First-principles data

r2SCAN+rVV10 with HSE06 band edges run on Pt2B (0001)/TiO2 (110) [P42/mnm] interface (remark: this method failed a lab check: a barrier's change between two metals on one substrate) finished: n-type SBH = 0.480 eV, p-type SBH = 2.89 eV
r2SCAN+rVV10 run on TlBr (110)/monoclinic Al2O3 (100), coincidence cell 2 finished: work of separation (WoS) = 0.489 J/m², shortest interatomic distance across the interface = 2.83 angstrom, interface dipole (ID) = -0.103 eV
r2SCAN+rVV10 run on Ti5Al2C3 (0001)/As2Te3 (100) finished: shortest interatomic distance across the interface = 2.56 angstrom, interface dipole (ID) = 0.0622 eV
r2SCAN+rVV10 run on P6/mmm LaCu2(10-11) on Pnma NiSi(001), fit 2 finished: work of separation (WoS) = 2.98 J/m², shortest interatomic distance across the interface = 2.34 angstrom, contact potential difference (CPD) = -1.79 eV